Calculations on Pb2CsBr4Cl (I4/mcm) with HSE06 hybrid DFT yield a calculated bandgap energy of 4.18 eV.

Calculations on CuSrTeF (P4/nmm) with HSE06 with spin-orbit coupling yield a calculated bandgap energy of 2.33 eV.

Calculations on CaLiC2N (C2/m) (spin-unpolarized) with r2SCAN meta-GGA yield a calculated bandgap energy of 2.37 eV.

Calculations on MgGa2Te4 (I-4) with an optimally tuned hybrid with spin-orbit coupling yield a calculated bandgap energy of 2.20 eV.

With r2SCAN meta-GGA, we obtain for AlCo4Mn3C (Pmmm) a calculated bandgap energy of 0.00 eV.

Calculations on Sr2NbMoO6 (I4/m) with HSE06 hybrid DFT yield a calculated bandgap energy of 1.16 eV.

With r2SCAN+rVV10, we obtain for Na2ZrGeSe4 (P2/m) a calculated bandgap energy of 0.32 eV.

With r2SCAN meta-GGA, we obtain for Pt3Rb2O8 (C2/m) a calculated bandgap energy of 0.00 eV.